First-principles data

Crystal  Space group  System  Method  Remark  Result
Pt5Ag(110) surface  P4/mmm  3.9 Å thick  DFT-HSE06  -  work function 5.56 eV
Ca5Ag4Zn(110) surface  P4/mmm  5.2 Å thick  DFT-HSE06  -  work function 2.72 eV
AgZnInSe3  Cm  Tl substituting for In, 1 in 6  DFT-HSE06  -  calculated widest gap near the Fermi level 0.791 eV; calculated gap between filled and empty levels 0.791 eV
ZrNi2Si2  I4/mmm  -  vdW-DF2  -  density of states within about 0.4 eV of the Fermi level 0.604 states/eV per atom
Mg2Co2Ge  C2/m  substitutional zinc on the germanium site (Zn_Ge), 1/6 substitution  DFT-PBEsol  doubtful  net spin moment of the cell 0.000 μB; largest spin moment on one atom 0.000 μB
InAl2NP2  Imm2  -  DSH  -  calculated widest gap near the Fermi level 1.858 eV; calculated gap between filled and empty levels 1.858 eV
Ga4B4P5TeSb2  P1  close pair  DFT (LDA)  doubtful: it includes the strain energy of another functional's geometry  interaction energy of the pair (negative for attraction) 0.232 eV
Y6GaTe5  C2/m  -  DFT-r2SCAN  -  density of states within about 0.4 eV of the Fermi level 0.426 states/eV per atom
RuIr4(100) surface  I4/m  9.0 Å thick  DFT-PBEsol  -  surface energy 3.75 J/m2
VHf2TaC4(11-20) surface  R-3m  4.7 Å thick  DFT-PBEsol  -  density of states within about 0.2 eV of the Fermi level 0.529 states/eV per atom
ZrNb2VN4(100) surface  Imm2  7.4 Å thick  DFT-PBEsol  -  density of states within about 0.2 eV of the Fermi level 0.690 states/eV per atom
YCuSTe  P21/c  -  DFT-HSE06  -  calculated band gap 1.20 eV
TiVMo2O10  P4  W substituting for Mo, 1 in 4  PBEsol+DMFT  -  largest lasting moment of a d shell in the paramagnet 0.956 μB; largest instantaneous moment of a d shell 1.612 μB
Zr4CuC2  Cmcm  -  DFT-HSE06  -  density of states within about 0.4 eV of the Fermi level 0.436 states/eV per atom
Sc4BiAsSe2  P2/m  neutral scandium vacancy (V_Sc) (next to 1 As, 2 Bi and 3 Se), pure-element reservoirs, 32-atom supercell  DFT-PBEsol  -  formation energy 1.66 eV
InGa2Al3P6  C2  -  DFT-PBEsol  without LO-TO splitting  highest zone-center phonon 436 cm-1
Mg6SeSTe4  Cm  -  PET-OMat-S+D3(BJ) (machine-learned potential)  -  shear modulus (Hill average) 12.62 GPa; Young's modulus (Hill average) 34.40 GPa; highest zone-centre vibration of the computed cell 328.2 cm⁻¹; energy of mixing from Mg3STe2 and Mg3SeTe2 in the Imm2 structure 0.416 meV/atom; Poisson's ratio (Hill average) 0.363; longitudinal speed of sound in a polycrystal 4.048 km/s
TiC2O6  P21/c  -  DFT-HSE06  -  lattice constant a 4.746 Å; lattice constant b 7.956 Å; lattice constant c 6.907 Å
RuBr3  P63/mcm  -  PBEsol+DMFT  -  largest lasting moment of a d shell in the paramagnet 0.316 μB; largest instantaneous moment of a d shell 1.431 μB
Heusler ScNi2Ga(110) surface  -  4.2 Å thick  DFT-HSE06  -  calculated band gap 0.00 eV
BaMgAuAg(11-20) surface  R3m  4.7 Å thick  DFT-PBEsol  -  density of states within about 0.2 eV of the Fermi level 0.369 states/eV per atom
Al3GaSbAs3  R3m  -  PET-MAD-S 1.6 (machine-learned potential)  -  shear modulus (Hill average) 36.47 GPa; Young's modulus (Hill average) 91.42 GPa; highest zone-centre vibration of the computed cell 366.5 cm⁻¹; energy of mixing from Al3GaSb4 and Al3GaAs4 in the P-43m structure 28.66 meV/atom; Poisson's ratio (Hill average) 0.253; Vickers hardness (empirical estimate) 5.507 GPa
chalcopyrite ZnGeN2(110) surface  -  9.6 Å thick  DFT-PBEsol  -  electron affinity 4.51 eV
RuPtNi2Al2(110) surface  P4mm  9.9 Å thick  DFT-r2SCAN  -  mean distance to the nearest neighbour 2.449 Å; distance between the film's outermost nuclei 8.358 Å; shortest distance between two atoms 2.308 Å